1. a-Hf2Si2O5N2, reaction Hf-N + HCl → Hf-Cl + H-N of one molecule with one Hf-N bond, at one 2.12 Å bond picked for a low transition state, with the attacked Hf bonded to 3 O and 2 N, and the leaving N to 1 Si and 2 Hf at angles of 99° and 135° to the bond, before the molecule comes: r²SCAN+rVV10 (remark: a learned potential made the glass) QTAIM charge of the attacked Hf center 2.54 e, q_Bader(leaving N) -1.91 e